DFT results

r²SCAN run on Ag-Au-Zn compound Ag₃Au₃Zn₂ (space group Cmcm, no. 63) finished: L* value = 93, CIE a* = -1, b* = 4, C* (CIELAB color) = 4
r²SCAN run on As₄HfNi₃PdTiZr (space group Pm, no. 6) finished: elastic tensor component C44 = 75.5 GPa, elastic tensor component C55 = 54.7 GPa, elastic tensor component C66 = 72.3 GPa, elastic tensor component C15 = 5.7 GPa, elastic tensor component C25 = 0.5 GPa, elastic tensor component C35 = 6.7 GPa
r²SCAN run on Mn-Ni-Zn compound MnNi₂Zn (space group Fm-3m, no. 225) finished: ⟨V_Bader⟩(Mn) = 10.8 Å3, ⟨V_Bader⟩(Ni) = 12.7 Å3, ⟨V_Bader⟩(Zn) = 11.4 Å3
r²SCAN run on Ca-Sc-Pd-Zn compound Ca₂ScPd₅Zn₂ (space group P4/mbm, no. 127) finished: ε″ (interband, 0.5 eV) = 82, ε″ (interband, 0.75 eV) = 57, ε″ (interband, 1 eV) = 41, ε″ (interband, 1.25 eV) = 28, ε″ (interband, 1.5 eV) = 16, ε″ (interband, 2 eV) = 10
HSE run on lithium uranium oxide Li₆UO₆ (space group R-3m, no. 166) finished: theoretical direct gap E_g^dir = 4.06 eV, theoretical E_g (with SOC) = 3.70 eV, theoretical E_g^dir (with SOC) = 3.70 eV
r2SCAN+rVV10 run on francium sodium indium antimonide Fr₂NaInSb₂ (space group Ibam, no. 72) finished: V_zz at the In nucleus = 1.37 ×10²¹ V/m², EFG asymmetry parameter η at the In site = 0.20, In quadrupolar coupling magnitude = 25.5 MHz, position of the highest-frequency peak in the indium NQR spectrum = 4.24 MHz, V_zz at the Sb nucleus = -21.6 ×10²¹ V/m², EFG asymmetry parameter η at the Sb site = 0.09
GW (G0W0@r2SCAN) run on barium magnesium sulfide BaMgS₂ (space group Pmmn, no. 59) finished: theoretical band gap = 4.0 eV
r2SCAN+SOC run on GaISb (space group C2/m, no. 12) finished: band gap E_g including spin-orbit coupling (r2SCAN) = 0.82 eV
r²SCAN run on CuK₂N₆O₁₂Pb (space group Fmmm, no. 69) finished: c-axis hole effective mass = 0.58 m0, hole effective mass along b = 3.7 m0, hole eff. mass (a direction) = 6.4 m0
r2SCAN+rVV10 run on vanadium oxide V₂O₅ (space group C2/m, no. 12) finished: electron effective mass m* = 2.50 m0
r²SCAN run on Rb2EuGaSi4O12 (space group C2/c) finished: average Rb Bader charge = 0.90 e, average Eu Bader charge = 2.19 e, average Ga Bader charge = 2.00 e, average Si Bader charge = 3.33 e, average O Bader charge = -1.61 e
r²SCAN run on rubidium neodymium samarium oxide Rb₃Nd₂SmO₆ (space group C2/m, no. 12) finished: average Rb Bader charge = 0.80 e, average Nd Bader charge = 2.11 e, average Sm Bader charge = 2.11 e, average O Bader charge = -1.46 e